Simulation summary

Within r2SCAN+rVV10, AgIn2AsSe2 in I-4m2 is found to have a mean phonon frequency of 130 cm-1, a Debye temperature of the mean phonon frequency of 250 K, a widest phonon gap of 0 cm-1, a zero point energy of 24.2 meV/atom and an isochoric specific heat at 298 K of 0.252 J/(g K).
Within r2SCAN+SOC, TmPdAs in Pnma (remark: The undoped crystal's own electrons and holes change the coefficient by 10 μV/K or more up to 10¹⁹ per cm³ at 300 K, up to 10²⁰ at 600 K and up to 10²⁰ at 900 K, and the second set's often at heavier doping and lower temperature too. Those values, of which some even have their sign reversed, hang on the gap, and on giving electrons and holes the same relaxation time. r2SCAN usually makes a gap too narrow. In the DFT code and without spin-orbit coupling, HSE06 gives these bands no gap) is found to have a undoped carriers of each sign (300 K) of 6.3e+18 per cm³, a undoped carriers of each sign (600 K) of 3.1e+19 per cm³ and a undoped carriers of each sign (900 K) of 7.2e+19 per cm³.
BaLaAlO4 in P2_12_12_1 (at 600 K) was studied in r2SCAN, where its lattice thermal conductivity (a) equals 1.4 W/(m K), its lattice thermal conductivity (b) equals 1.4 W/(m K) and its lattice thermal conductivity (c) equals 1.4 W/(m K).
Within r2SCAN+SOC, electrons as charge carriers in C6H12Li2O12S2 in P-1 (remark: The electrons are so heavy that they may hop rather than move in bands, which the calculation assumes) is found to have a highest power factor over relaxation time (300 K) of 3.7 ×10¹⁰ W/(m K² s), a highest power factor over relaxation time (600 K) of 2.5 ×10¹⁰ W/(m K² s) and a highest power factor over relaxation time (900 K) of 1.8 ×10¹⁰ W/(m K² s).